{"compound": "OSG (SiCOH) with two methyl groups per three Si atoms (modeled as Si27C18O45H54)", "system": "reaction Si-O + HCl → Si-Cl + H-O of one molecule with one Si-O bond, one bond chosen as representative, 1.62 Å long, coordination 4 O at the attacked Si and 2 Si at the leaving O, angle at that O 139°", "method": "PBE0-D3(BJ) on r²SCAN+rVV10 geometries", "remark": "not checked against measurements; the glass is a bond-switching model", "relative energy ΔE of the reactant complex (free gas + empty glass = 0) [eV]": -0.40}
{"compound": "SiO2 (amorphous)", "system": "reaction Si-O + H2 → Si-H + H-O of one molecule with one Si-O bond, one bond selected for low ETS, r = 1.65 Å, CN(attacked Si) = 4 O, CN(leaving O) = 2 Si, θ(Si–O–Si) = 157°", "method": "r²SCAN+rVV10", "remark": "not checked against measurements; a learned potential made the glass", "relative energy ΔE of the reactant complex (free gas + empty glass = 0) [eV]": 0.08}
{"compound": "a-SiC:H (42 at.% H, Si40C44H60)", "system": "reaction Si-H + HCl → Si-Cl + H2 of one molecule with one Si-H bond, at one 1.49 Å bond picked for a low transition state and for a low product, with the attacked Si bonded to 1 H and 3 C, and the leaving H to 1 Si", "method": "r²SCAN+rVV10", "remark": "not checked against measurements; the glass is a bond-switching model", "relative energy ΔE of the reactant complex (free gas + empty glass = 0) [eV]": 0.05}
{"compound": "hydrogenated amorphous SiCN with 39 atomic percent hydrogen (simulated as Si36N22C28H54)", "system": "reaction Si-N + H2O → Si-OH + H-N of one molecule with one Si-N bond, one 1.79 Å bond screened for low product energy, nearest neighbours 4 N for the attacked Si and 3 Si for the leaving N, whose remaining bonds lie 112° and 127° from this one", "method": "r²SCAN+rVV10", "remark": "not checked against measurements; the glass is a bond-switching model", "relative energy ΔE of the reactant complex (free gas + empty glass = 0) [eV]": 1.10}